First-principles data

At the PET-OMAD-S+D3(BJ) (machine-learned potential) level, BiSbSe3 [R3m, No. 160] (remark: without LO-TO splitting) shows a highest optical phonon frequency at Γ of 200 1/cm.
According to DFT-PBE, a neutral aluminum-on-arsenic antisite defect (Al_As) (site 4 of 4) in Ga3AlAs4 [P3m1, No. 156] (32-atom simulation cell, with respect to the elemental phases) (remark: doubtful) has an E_f of 2.07 eV.
At the r2SCAN+D3(BJ)-ATM level, the (11-20) surface of LuThAl6 [P-6m2] (9.4 Å film) shows a surface energy per unit area of 1.56 J m-2.
According to MACE-MPA-0 (machine-learned potential), a neutral vacancy on the gallium sublattice (V_Ga) in LaGa2 [P6/mmm, No. 191] (supercell size: 24 atoms, chemical potential limit: Ga-rich) has an E_f of 1.80 eV.
According to DFT-PBEsol, In2Ga3AsN4 [P1, No. 1] has a theoretical density of 6.420 g/cc, an average nearest-neighbor distance ⟨dNN⟩ of 2.049 Å, a length of lattice vector a of 4.966 Å, a lattice parameter b of 5.934 Å, a c lattice constant of 5.982 Å and a mean separation ⟨d⟩ between arsenic and its 4 closest neighbors of 2.408 Å.
At the DFT-PBE level, VCoAg (100) [Imm2, No. 44] (5.9 Å thin film) (remark: doubtful) shows a surface energy per unit area of 1.91 J m-2.
At the rev-vdW-DF2 level, CoNi [Fd-3m] shows an electronic density of states near the Fermi level (within about 0.2 eV) of 1.073 states/eV per atom, a spin polarization P close to the Fermi level of -71.65 % and a highest spin moment of any atom of 1.583 μ_B. When CoNi (Fm-3m) is measured, the ordered moment is 1.8 μB (for Co, neutron diffraction).
At the rSCAN level, AgAuSSe (11-20) [R3m, No. 160] (8.0 Å thin film) (remark: doubtful: it includes the strain energy of another functional's geometry) shows a surface energy per unit area of 0.15 J m-2.
According to DFT-HSE06, a neutral selenium-on-tin antisite defect (Se_Sn) in a sheet of SnSSe (+2.4% in-plane biaxial strain, 36-atom supercell) has a theoretical largest gap near EF of 1.883 eV and a theoretical energy of the lowest unoccupied state relative to the highest occupied state of 1.883 eV.
At the MS2 level, a neutral vacancy on the barium sublattice (V_Ba) in cubic BaSnO3 [Pm-3m, No. 221] (40-atom simulation cell, with respect to the elemental phases) (remark: doubtful: it includes the strain energy of another functional's geometry) shows an E_f of 9.49 eV.
According to PET-OMat-S (machine-learned potential), neutral interstitial phosphorus (P_i) in In4PAs2Sb [Cmmm, No. 65] (32-atom simulation cell, with respect to the elemental phases) has an E_f of 0.60 eV.
At the DFT-PBE level, iron replacing gallium (Fe_Ga) in In2GaAlP4 [P3m1, No. 156] (1/4 substitution) shows a length of lattice vector a of 4.043 Å, a c lattice constant of 13.31 Å, an average of the 4 shortest interatomic distances from the doping site of 2.391 Å and a relative change in volume per atom of -0.363 %.
According to DFT-PBE, Ti substituting for Mn in MnGaGe [P4/nmm] (25% Ti) has a length of lattice vector a of 3.963 Å, a c lattice constant of 6.073 Å, an average of the 12 shortest interatomic distances from the doping site of 2.706 Å and a relative change in volume per atom of 4.334 %.
At the HSE06@PBE level, Mg4SnSi3N8 [P-4] shows a theoretical largest gap near EF of 4.178 eV and a theoretical energy of the lowest unoccupied state relative to the highest occupied state of 4.178 eV.
At the PBE0@PBE level, SiGe [I-4m2, No. 119] shows a theoretical VBM–CBM gap of 1.59 eV. Experiment gives Si0.5Ge0.5 (alloy, amorphous) an optical gap of 1.43 eV (film, hydrogenated a-Si,Ge:H, about 50 at.% Ge, magnetron sputtered, Tauc plot).
According to DFT-HSE06, the (10-10) surface of LiI [P63mc] (11.9 Å film) has an E_vac − E_CBM of 1.93 eV. Measurements on LiI (Fm-3m) find an electron affinity of 1.4 eV.